Within PBE0-1/3, Sn3SiAs4S4 (space group P1, #1) (remark: doubtful: it includes the strain energy of another functional's geometry) is found to have a mixing enthalpy with respect to P-1 SiAsS and P-1 SnAsS of 7.334 meV/atom.